anatase TiO2 (I41/amd), Pd substituting for Ti, 5.56% Pd by hybrid DFT (HSE06) => lattice constant a 3.772 Å, lattice constant c 9.548 Å, mean distance from the doped site to its 6 nearest neighbours 1.967 Å, change in volume per atom 0.202 %
NiGaF6 (#148), Ge substitutional on Ga, site fraction 1/4 by vdW-DF2 => density of states within about 0.4 eV of the Fermi level 0.271 states/eV per atom, spin polarisation near the Fermi level 49.55 %, net spin moment of the cell 5 μB, largest spin moment on one atom 1.370 μB
Ba2YSnO6 (Fm-3m) by HISS => bulk modulus 141 GPa
TaW2Mo (#71), neutral W-on-Ta antisite, calculated in a cell of 36 atoms by hybrid DFT (HSE06) => density of states within about 0.4 eV of the Fermi level 0.331 states/eV per atom
AsP5 (#8), 2D sheet, 2 monolayers by r2SCAN+D3(BJ) (remark: doubtful) => ionization energy 5.07 eV
Mg5Pd4Sn (P4/mmm), In substituting for Mg (site 3 of 3), 1 in 20 by SevenNet-l3i5 (machine-learned potential) => substitution energy 0.39 eV
Ba3Cu6Si2Ge (C2/m) by DFT-PBEsol => formation energy -0.28 eV/atom
Ag2Al (100) surface (#15), film thickness 14.2 Å by hybrid DFT (HSE06) (remark: doubtful) => work function 4.12 eV
TaV2N (010) surface (#12), film thickness 6.5 Å by DFT (r2SCAN) => surface energy 2.44 J/m2
RhCoNiAl (I-4m2) by DFT (r2SCAN) => density of states within about 0.4 eV of the Fermi level 0.733 states/eV per atom, spin polarisation near the Fermi level -58.01 %, largest spin moment on one atom 1.845 μB
BaWN3 (110) surface (#12), film thickness 14.9 Å by PET-OMat-S (machine-learned potential) => surface energy 0.52 J/m2
Mn2CoAl (110) surface (#99), film thickness 6.0 Å by hybrid DFT (HSE06) => net magnetic moment 2.33 μB/atom